Calculated properties

1. Cl₃Cs₂Li (C2/c): r2SCAN+rVV10 number of electrons in occupied 5p states per Cs atom 6.0, occupied Cs 5p band center relative to the valence band maximum -5.92 eV, number of electrons in occupied 3p states per Cl atom 5.8, occupied Cl 3p band center relative to the valence band maximum -0.61 eV
2. Cu₂Y₂Zn₁₅ (R3̄m): DFT (r2SCAN) wavelength of the reflectance dip 560 nm, dip reflectance 51 %
3. Pd₇Si₄Y₃ (C2/m): DFT (r2SCAN) plasma energy 2.76 eV, square root of the mean-square Fermi velocity 3.49 ×10⁵ m/s, bulk resistivity × electron mean free path 24.3 ×10⁻¹⁶ Ω m², minimum unscreened plasma frequency 2.28 eV, maximum plasma frequency 3.29 eV, ρ × λ (best axis) 16.3 ×10⁻¹⁶ Ω m²
4. Au₃Ca₂Pd (Pmm2): DFT (r2SCAN) dNN(Pd–Au) 2.64 Å, nearest-neighbour spacing d(Au–Au) 2.70 Å, dNN(Ca–Au) 3.16 Å, dNN(Ca–Pd) 3.17 Å
5. Cl₁₂Cs₄PbSn₃ (Im3̄m): r2SCAN+rVV10 dNN(Sn–Cl) 2.74 Å, dNN(Pb–Cl) 2.81 Å, dNN(Cs–Cl) 3.92 Å
6. Hf₂SbSe₂ (R3̄m): r2SCAN+rVV10 (remark: metallic, and in good metals electrons carry most of the heat) B/G ratio 1.78, speed of sound (longitudinal) 2.99 km/s, transverse elastic wave velocity vt 1.70 km/s, mean sound speed 1.89 km/s, ΘD 192 K, minimal lattice thermal conductivity (k_min) 0.42 W/(m·K)
7. Rh₂Sc₃Sn (P4/mmm): DFT (r2SCAN) ρλ product along the least favorable axis 22.8 ×10⁻¹⁶ Ω m²
8. C₇H₁₆AgB₁₁N₄ (P1̄): r2SCAN+rVV10 shifted to the HSE06 gap real part of the refractive index at 589 nm with the electric field 24° off the b axis 1.73, refractive index for 589 nm light polarised at an angle of 21° to the a-axis 1.76, refractive index n for 589 nm light polarised at 47° to the c axis 1.79
9. CeEr3S6 (P21/m): r2SCAN shifted to the HSE06 gap (remark: 4f levels left out) theoretical absorption threshold measured from the band-gap energy 0.06 eV, absorption threshold for vertical transitions at α = 10 μm⁻¹ 4.01 eV, direct optical absorption coefficient α at λ = 589 nm 0.96 per μm, η_max of an ideal 0.5 μm thick solar cell (direct transitions only) 16.5 %
10. Cl₅H₃IrK₂N (Pnma): DFT (r2SCAN) E_coh with spin-orbit coupling 3.39 eV atom⁻¹
11. IrRhSi₂Y₂ (Pmc2₁): DFT (r2SCAN) DOS at the Fermi level (SOC included) 0.36 per eV per atom, E_coh with spin-orbit coupling 5.98 eV atom⁻¹
12. C₂CoYb (Amm2): DFT (r2SCAN) d ln μ/d ln V of the magnetic moment μ 1.27, bulk modulus B 140 GPa